Calculated properties

According to r2SCAN meta-GGA, Hf2CuAl3 (space group R-3m) has a mean Hf spin magnetic moment including the spin polarization it induces of 0.30 Bohr magnetons. At the r2SCAN+rVV10 level, Sn5Se5S (space group C2/m) shows a C11 of 83.9 GPa, a C12 of 23.9 GPa, a C13 of 38.7 GPa, a C22 of 123 GPa, a C23 of 21.1 GPa and a C33 of 87.8 GPa.